* Mg3ZrIr4 (P4/mmm), Ru substituting for Ir, 1 in 16: GGA-PBEsol density of states within about 0.4 eV of the Fermi energy 0.496 states/eV per atom